DFT results

HSE06 ΔSCF on r²SCAN+rVV10 geometries predicts that a surface O atom (bonded to H and 2 Zn; donating an H bond to O; 0.1 Å above the adsorbate-free surface's top heavy atom) beside the adsorbed product of the step O-In(NMe2)2* + H2O → O-In(NMe2)(OH)* + HNMe2 (earlier: In(NMe2)3 monomer binds at O-H and loses NMe2 as HNMe2) on hydroxylated wz-ZnO(0001) (5.6 μ-OH nm⁻²) (adsorbed at a surface density of 0.92 × 10¹⁴ per cm²) (remark: its lab check passed, but had no case like this; the slab has an unscreened polarization field; the slab's own field lowers the top's lines by roughly 0.2 eV against the substrate's; the product may have lower forms) has an O 1s core ionization energy (relative to the vacuum level of the surface with no adsorbate, calibrated using one experimental peak) of 533.32 eV and an O 1s binding energy shift relative to the substrate peak of 0.20 eV.
r²SCAN+rVV10 predicts that the reaction C(CH3)3* → H* + CH2C(CH3)2(g) (β-hydride elimination; the group's β H atom goes to a surface Ga atom that is two bonds from its site) at the two atoms of one dimer (Ga-C(CH3)3 and bare As) on otherwise clean GaAs(001) with the α variant of the centred 4×4 reconstruction (central dimer of the block, 1.28 nm² surface cell) (remark: not checked against measurements) has a reaction energy to the separated products of 1.70 eV, a surface reaction energy excluding product desorption of 0.63 eV and a desorption energy of the gaseous product of 1.07 eV.
rev-vdW-DF2 predicts that the reaction AlH3(N(CH3)3)* → AlH3* + N(CH3)3* on Al-terminated θ-CuAl2(001) precovered with 21.9 Cu per nm² (cell cross-section 1.46 nm^2) (remark: this method missed its lab check on clean surfaces' barriers; the layer has a lower arrangement that the search missed; the surface itself rearranges; counts from the reactant's rearranged layer; the layer is metastable) has a transition-state level on the energy profile, with the gas-phase reactant as zero of -1.77 eV and a ΔE_TS relative to the clean surface (gas-phase reference for both) of -0.84 eV.
HSE06 on r²SCAN geometries predicts that an O atom (bonded to 2 Ga and 1 Zn; 2.57 Å from the defect) at an O vacancy (charge 0; the missing O was bonded to 2 Ga and 2 Zn; nearest metals Zn at 2.1 Å, Ga at 2.2 Å, Ga at 2.2 Å, Zn at 2.3 Å and Ga at 3.5 Å) in amorphous Ga-Zn mixed oxide with a molar Ga-to-Zn ratio of 2:1 (remark: such values missed their lab check; a learned potential made the glass) has a ¹⁷O quadrupolar coupling constant C_Q of 5.51 MHz.